With GGA-PBEsol, we obtain for Al3 In3 N5 P1 (space group P3m1) (+1.5% equibiaxial strain in (0001)) a strain-induced change in total energy of 4.808 meV/atom and a mean in-plane stress σ_∥ (positive = tensile) of 3.592 GPa. With r²SCAN, we obtain for cubic CaTiO3 (space group Pm-3m) (+1% biaxial strain in the (001) plane) a strain-induced change in total energy of 2.886 meV/atom and a mean in-plane stress σ_∥ (positive = tensile) of 3.964 GPa.